Compound, Symmetry, System, Functional, Remark, Result
4H-silicon carbide, -, "C_i-As_Si pair, global-minimum configuration found for each charge state", HSE06, not checked against measurements, lowest principal value of the elastic dipole (positive if it expands the crystal) (charge 0) 8.7 eV; middle principal value of the elastic dipole (positive if it expands the crystal) (charge 0) 12.1 eV; highest principal value of the elastic dipole (positive if it expands the crystal) (charge 0) 38.8 eV
aluminum nitride, -, "Ga_Al-C_N pair, global-minimum configuration found for each charge state", HSE06, not checked against measurements, "lowest principal value of the elastic dipole (positive if it expands the crystal) (charge +1, Fermi level at the valence band top) 3.2 eV; middle principal value of the elastic dipole (positive if it expands the crystal) (charge +1, Fermi level at the valence band top) 8.9 eV; highest principal value of the elastic dipole (positive if it expands the crystal) (charge +1, Fermi level at the valence band top) 12.2 eV"
monoclinic hafnium oxide, "P21/c, #14", "Sc_Hf-F_O pair, global-minimum configuration found for each charge state", DD-r²SCAN, not checked against measurements, lowest principal value of the elastic dipole (positive if it expands the crystal) (charge 0) -2.5 eV; middle principal value of the elastic dipole (positive if it expands the crystal) (charge 0) 0.3 eV; highest principal value of the elastic dipole (positive if it expands the crystal) (charge 0) 2.0 eV
monoclinic zirconia, "P21/c, #14", "Ge_Zr-Al_Zr pair, global-minimum configuration found for each charge state", DD-r²SCAN, not checked against measurements, "lowest principal value of the elastic dipole (positive if it expands the crystal) (charge -3, Fermi level at the valence band top) -6.8 eV; middle principal value of the elastic dipole (positive if it expands the crystal) (charge -3, Fermi level at the valence band top) 8.1 eV; highest principal value of the elastic dipole (positive if it expands the crystal) (charge -3, Fermi level at the valence band top) 21.3 eV"